First-principles data

AlN (P63mc), ordered alloy with B on 1 of 4 Al sites, wurtzite structure, neutral Al3BN4 cell of symmetry Cm, B fills whole (0001) planes, in tension along [0001], other stresses relaxed
functional: r2SCAN
remark: the cell distorts with no load, and only one orientation of that was followed; B has broken a bond, so the cell is no longer wurtzite
transverse strain (along [-12-10], at 15% tensile strain): -1.2 %
transverse strain (along [-12-10], at 17.5% tensile strain): -1.2 %
transverse strain (along [-12-10], at 18.8% tensile strain): -1.2 %
transverse strain (along [-12-10], at 20% tensile strain): -1.2 %

TaN (P-62m), ε-phase structure, in tension along [10-10], other stresses relaxed
functional: r2SCAN
transverse strain (perpendicular to the load and to [-12-10], at 1% tensile strain): -0.2 %
transverse strain (perpendicular to the load and to [-12-10], at 2.5% tensile strain): -0.4 %
transverse strain (perpendicular to the load and to [-12-10], at 5% tensile strain): -0.7 %
transverse strain (perpendicular to the load and to [-12-10], at 7.5% tensile strain): -1.0 %
transverse strain (perpendicular to the load and to [-12-10], at 10% tensile strain): -1.3 %
transverse strain (perpendicular to the load and to [-12-10], at 12.5% tensile strain): -1.4 %

NaCl (Fm-3m), in tension along [110], other stresses relaxed
functional: r2SCAN
transverse strain (perpendicular to the load and to [001], at 15% tensile strain): -3.8 %
transverse strain (perpendicular to the load and to [001], at 17.5% tensile strain): -4.1 %
transverse strain (perpendicular to the load and to [001], at 18.1% tensile strain): -4.1 %
transverse strain (perpendicular to the load and to [001], at 18.8% tensile strain): -4.1 %
transverse strain (perpendicular to the load and to [001], at 20% tensile strain): -4.1 %

Al3Sc (Pm-3m), L12 structure, under a constant hydrostatic pressure of 4 GPa, in tension along [100], other stresses relaxed, stress and strain counted from the hydrostatic state
functional: r2SCAN
transverse strain (along [010], at 1% tensile strain): -0.2 %
transverse strain (along [010], at 2.5% tensile strain): -0.4 %
transverse strain (along [010], at 5% tensile strain): -0.8 %
transverse strain (along [010], at 7.5% tensile strain): -1.1 %
transverse strain (along [010], at 10% tensile strain): -1.5 %
transverse strain (along [010], at 12.5% tensile strain): -1.8 %

cubic AlSb (aluminium antimonide) (F-43m), [111] tensile deformation with full transverse and shear relaxation
functional: r2SCAN
transverse strain (perpendicular to the load and to [1-10], at 15% tensile strain): -1.8 %
transverse strain (perpendicular to the load and to [1-10], at 17.5% tensile strain): -1.8 %
transverse strain (perpendicular to the load and to [1-10], at 20% tensile strain): -1.8 %

WC (P-6m2), WC-type structure, in compression along [10-10], other stresses relaxed
functional: r2SCAN
transverse strain (along [-12-10], at 12% compressive strain): 5.8 %
transverse strain (along [-12-10], at 14% compressive strain): 7.5 %

hexagonal Ti2AlC (P63/mmc), MAX phase, [2-1-10] uniaxial tension, transverse stresses relaxed
functional: r2SCAN
transverse strain (along [0001], at 1% tensile strain): -0.2 %
transverse strain (along [0001], at 2.5% tensile strain): -0.4 %
transverse strain (along [0001], at 5% tensile strain): -0.9 %
transverse strain (along [0001], at 7.5% tensile strain): -1.3 %
transverse strain (along [0001], at 10% tensile strain): -1.7 %
transverse strain (along [0001], at 12.5% tensile strain): -2.1 %

GaAs (gallium monoarsenide) (F-43m), ordered alloy formed by replacing 1 out of every 8 As atoms with Te, F-43m Ga8As7Te cell, zero net charge, [111] tensile loading, transverse and shear stresses relaxed
functional: r2SCAN
transverse strain (along [1-10], at 15% tensile strain): -2.2 %
transverse strain (along [1-10], at 16.2% tensile strain): -2.3 %
transverse strain (along [1-10], at 17.5% tensile strain): -2.2 %